{"formula": "MgHgS2", "sg": "P-4m2", "xc": "r2SCAN", "volume [Å³ per atom]": 24.2}